monoclinic Al4GeN6Zn (Cm, monoclinic), C_N (site 4 of 4), substituted fraction x = 1/18 by rVV10 -> total magnetization of the cell 0.998 μ_B, maximum spin magnetic moment on a single atom 0.293 μ_B
monoclinic Ta4MoSe10 (tantalum molybdenum selenide) (Cm, monoclinic), Sb_Ta (site 3 of 4), substituted fraction x = 1/12 by r2SCAN+D3(BJ) -> substitution energy 3.83 eV
(10-10) D019 InTi3 surface (P63/mmc, hexagonal), d_slab = 10.1 Å by DFT-HSE06 -> calculated band gap 0.00 eV
Sc4NiCu3 (P4/mmm), (110) surface, 9.0 Å film by HISS -> work function 3.49 eV
tetragonal ordered Mg0.6Hg0.4Se (I-4m2, tetragonal) by rVV10 -> calculated largest gap near E_F 0.446 eV, calculated HOMO-LUMO gap 0.446 eV
monoclinic MoSn4S10 (molybdenum tin sulfide) (C2/m, monoclinic), isolated sheet, 1-layer slab by rVV10 -> cleavage energy 0.37 J/m²
monoclinic Mn-Co-Pt-Ni compound Mn2CoPtNi8 (P2/m, monoclinic) by DFT (LDA) (remark: doubtful: it includes the strain energy of another functional's geometry) -> formation enthalpy 0.03 eV atom⁻¹
Rh3NiAl6 (P3m1) by DFT-PBEsol -> bulk modulus K 154 GPa
monoclinic CaMnF6 (calcium manganese fluoride) (C2/m, monoclinic), (100) surface plane, d_slab = 7.8 Å by DFT-r2SCAN -> electron affinity (EA) 5.94 eV
orthorhombic AuTaS3 (gold tantalum sulfide) (Cmcm, orthorhombic) by DFT-r2SCAN -> density 8.466 g cm⁻³, average nearest-neighbor distance ⟨d_NN⟩ 2.456 Å, cell parameter a 3.394 Å, lattice parameter b 14.36 Å, c-axis lattice parameter 7.634 Å, mean bond length at the Au site for 2-fold coordination 2.365 Å
trigonal K2CuIrH6 (potassium copper iridium hydride) (P-3m1, trigonal), V_Ir (q = 0), 60-atom supercell by DD-PBE0 -> calculated largest gap near E_F 2.071 eV, total magnetization of the cell 1 μ_B, maximum spin magnetic moment on a single atom 0.168 μ_B
tetragonal Sr-Pd-In-Sn compound Sr2PdIn2Sn4 (I4/mmm, tetragonal) by vdW-DF-C09 -> density of states within about 0.2 eV of the Fermi energy 0.522 states/eV per atom
Zr6FeCo5 (Cmmm) by DFT-r2SCAN -> density of states within about 0.4 eV of the Fermi energy 0.544 states/eV per atom, spin polarization near the Fermi level 48.64 %, maximum spin magnetic moment on a single atom 1.531 μ_B
HfZrGe2 (R-3m), neutral Zr-on-Hf antisite, 28-atom cell by r2SCAN+SOC -> density of states within about 0.4 eV of the Fermi energy 0.214 states/eV per atom
(010) orthorhombic Sc-Pt-Pd-Ga compound Sc2PtPdGa4 surface (Amm2, orthorhombic), d_slab = 8.4 Å by DFT-PBEsol -> surface energy σ 1.64 J/m²
Pd3Sb2 (Ibam), (010) surface, 10.9 Å film by DFT-r2SCAN -> density of states within about 0.2 eV of the Fermi energy 0.453 states/eV per atom
triclinic ordered Zn2MgIn0.25Ga0.75 (P-1, triclinic) by DFT-HSE06 -> calculated band gap 0.00 eV
(11-20) hexagonal In-Bi compound InBi surface (P-6m2, hexagonal), d_slab = 15.4 Å by DFT-r2SCAN -> density of states within about 0.2 eV of the Fermi energy 0.411 states/eV per atom
monoclinic MoNiB2 (molybdenum nickel boride) (P21/m, monoclinic), C_i (q = 0), 32-atom supercell by DFT (LDA) -> density of states within about 0.4 eV of the Fermi energy 0.338 states/eV per atom
monoclinic La-Pt-Cu compound La3PtCu (C2/m, monoclinic) by r2SCAN+D3(BJ)-ATM -> formation enthalpy -0.54 eV atom⁻¹
(110) cubic Ca-Y-Ag-Al compound CaYAgAl surface (F-43m, cubic), d_slab = 7.7 Å by DFT-PBEsol -> calculated band gap 0.00 eV
Ag2Cu4O7F (P1), middle pair by DFT-HSE06 (remark: doubtful: it includes the strain energy of another functional's geometry) -> binding energy E_b of the defect pair (negative for attraction) -0.352 eV
tetragonal Au-Ag compound Au2Ag (I4/mmm, tetragonal), V_Ag (q = 0), Ag-rich limit, 27-atom supercell by DFT-r2SCAN (remark: doubtful) -> formation energy 0.70 eV
(11-20) rhombohedral AsCaLaSe surface (R3m, rhombohedral), d_slab = 8.6 Å by SevenNet-l3i5 (machine-learned potential) -> surface energy σ 0.86 J/m²